First-principles data

Crystal & Space group & Theory & Remark & Calculated band gap [eV] \\
\hline
Sr4SiIBr3 & P-43m & DFT-LDA & doubtful: the gap is so narrow that the bands may be crossed or inverted & 0.08 \\